Calculated properties

Calculations on a C atom (in C5H7O2; bonded to O and 2 C; one of 2 alike) of reacted acetylacetone (enol) (split into C5H7O2 (on Al) and H (on O)) on (1-102) face of alpha-phase Al2O3, hydroxylated to 4.1 terminally bound and 4.1 bridge-bonded OH per nm² (coverage 0.82 per nm²) with PBEsol ΔSCF on r2SCAN+rVV10 geometries (remark: other products may be lower) yield a C 1s binding energy (referenced to the vacuum level of the adsorbate-free surface, calibrated to one measured line) of 292.17 eV.

With RPBE ΔSCF on r2SCAN+rVV10 geometries, we obtain for a C atom (bonded to H and 2 C, and to 2 Mo of the surface) of intact adsorbed NiCp2 on bare Mo(110) surface (coverage 0.89 per nm²) (remark: its lab check passed, but had no case like this; partly dissociated, with a bond stretched by over 18%; at best metastable, as a reacted form is lower) an E_B(C 1s) (E_F = 0, calibrated to one experimental line) of 284.14 eV.

With RPBE ΔSCF on r2SCAN+rVV10 geometries, we obtain for a C atom (bonded to 2 H and 2 C; C-C 1.51 to 1.52 Å) of intact adsorbed BuSH on bare W(110) surface (coverage 0.88 per nm²) (remark: its lab check passed, but had no case like this; at best metastable, as a reacted form is lower) an E_B(C 1s) (E_F = 0, calibrated to one experimental line) of 284.93 eV.

With r2SCAN ΔSCF on r2SCAN+rVV10 geometries, we obtain for a C atom (in C12H33HfN4; bonded to 3 H and N; C-N 1.46 Å; one of 3 alike) of reacted Hf(NEtMe)4 (turned into C12H33HfN4 (with H from the slab, on Hf and O)) on hydroxylated monoclinic HfO2(-111), with 2.3 terminal OH, 2.3 bridging OH and 2.3 H2O per nm² (coverage 0.76 per nm²) (remark: its lab check passed, but had no case like this; other products may be lower) a C 1s binding energy (referenced to the vacuum level of the adsorbate-free surface, calibrated to one measured line) of 290.18 eV.

Calculations on a C atom (in C8H21N2Sn; bonded to 3 C and Sn) of the adsorbed product of the step O-H* + Sn(tBu)(NMe2)3 → O-Sn(tBu)(NMe2)2* + HNMe2 on OH-terminated α-cristobalite SiO2(101) bearing 4.9 single Si–OH groups per square nanometer (coverage 0.61 per nm²) with r2SCAN ΔSCF on r2SCAN+rVV10 geometries (remark: its lab check passed, but had no case like this; the product may have lower forms) yield a C 1s binding energy (referenced to the vacuum level of the adsorbate-free surface, calibrated to one measured line) of 290.75 eV.

Calculations on a C atom (in C2H6Ga; bonded to 3 H and Ga; one of 2 alike) of reacted GaMe3 (split into C2H6BrGa (with Br from the slab, with no bond to the surface) and CH3 (on Si)) on Br–Si(100)(2×1) with one Si–Br bond per dimer atom (coverage 0.85 per nm²) with r2SCAN ΔSCF on r2SCAN+rVV10 geometries (remark: its lab check passed, but had no case like this; other products may be lower) yield a C 1s binding energy (referenced to the vacuum level of the adsorbate-free surface, calibrated to one measured line) of 289.06 eV.

With r2SCAN ΔSCF on r2SCAN+rVV10 geometries, we obtain for a C atom (bonded to 3 H and C; one of 4 alike) of intact adsorbed Si(OEt)4 on distorted form of the adsorbate-free c-TaN(100) surface (coverage 0.65 per nm²) (remark: its lab check passed, but had no case like this; the thin slab distorts; the surface is metastable, as it has a lower form; the slab is probably too thin, so it may be 0.4 eV off; the hole is probably overscreened in this small cell) an E_B(C 1s) (E_F = 0, calibrated to one experimental line) of 286.04 eV.

With RPBE ΔSCF on r2SCAN+rVV10 geometries, we obtain for a C atom (bonded to 3 C and Hf; one of 2 alike) of intact adsorbed Hf(MeCp)2Me(OMe) on Ru(0001) with one hcp-bound O atom per four top-layer Ru atoms (2×2 periodicity) (coverage 0.57 per nm²) (remark: its lab check passed, but had no case like this; at best metastable, as a reacted form is lower) an E_B(C 1s) (E_F = 0, calibrated to one experimental line) of 284.65 eV.